DFT results

Compound, System, Functional, Remark, Segregation energy from interstitial solution in bulk tungsten (negative when the solute is bound) [eV]
B solute at the Σ19 (116)/[1-10] symmetrical tilt grain boundary of bcc W, "replacing W at the most compressed boundary site, coverage of one solute atom per 0.62 nm²", r²SCAN, this method missed its lab check, -3.06